DFT results

- 2H-AlN, Ta(Al), charge state +1, 1 unpaired electron: PBEsol (remark: from a small supercell, whose images affect the defect strongly; the force constants are rough; sensitive to a small gap between the defect's levels) minimum principal value of the onsite force-constant tensor Φii of the tantalum atom 20.9 eV/Å², on-site force constant of Ta along the intermediate principal axis 23.3 eV/Å², Ta self-force constant along the stiffest principal axis 31.0 eV/Å²